DFT results

Crystal	Symmetry	Theory	Specific surface energy [J m⁻²]
(0001) PbTa3S6 surface	P6_3/mcm, hexagonal	r2SCAN	0.26
(213) CrAl3 surface	I4/mmm, tetragonal	r2SCAN	1.60